First-principles data

MnCsBr3 in P63/mmc was studied in revPBE+D3 (remark: D3 may have made this false), where its elastic constant C33 equals 37.8 GPa, its elastic constant C44 equals 4.2 GPa and its elastic constant C66 equals 8.2 GPa. When it is measured, the C33 is 39.3 GPa (single crystal, 298 K, ultrasonic phase comparison) and the C44 is 2.9 GPa (single crystal, 298 K, ultrasonic phase comparison). β-Mg2Si was studied in revPBE+D3, where its highest phonon at Γ with LO-TO splitting equals 367 cm⁻¹ and its LO phonon at Γ equals 367 cm⁻¹. In the lab, Mg2Si (Fm-3m) shows a zone-centre LO phonon of 350 cm⁻¹ (300 K, free-carrier Drude term subtracted, dispersive Fourier reflection spectroscopy).